formula; symmetry; method; result
Hf4O; Cmce, #64; DFT (r2SCAN); "density of states at the Fermi level with spin-orbit coupling 0.45 per eV per atom; cohesive energy Ec including the spin-orbit interaction 6.56 eV atom⁻¹"
ordered W0.5Mo0.5MnP2; P-6m2, #187; DFT (r2SCAN); "average Bader charge of W 0.99 e; average Bader charge of Mo 0.86 e; average Bader charge of Mn 0.84 e; average Bader charge of P -0.88 e"